Computed values

## orthorhombic LaYO3 in Pnma, (100) surface, 6.0 Å film
HISS results
calculated band gap: 4.79 eV

## AcLaS₄, film with its surfaces parallel to the (010) planes, ~8 Å thick, indexed on the ordered crystal's axes
HISS results
calculated band gap: 2.96 eV

## Au₃C₆LiNa₂ in R32
WC+SOC results
calculated band gap: 1.41 eV

## CuSeTe in P2₁3
optPBE-vdW results
calculated band gap: 0.00 eV
observed: CuSeTe (phase not stated): band gap 0 eV (a metal, no gap)

## CrCu₂S₄ in I-42m
HSE12s results
calculated band gap: 1.27 eV

## LaOH in F-43m
HSE12s results
calculated band gap: 4.87 eV

## scandium aluminate perovskite in Pnma
DD-RSH-CAM results
calculated band gap: 8.55 eV

## CuSe₂Y(11-20) surface in P3m1, film thickness 6.1 Å
HSE results
calculated band gap: 2.05 eV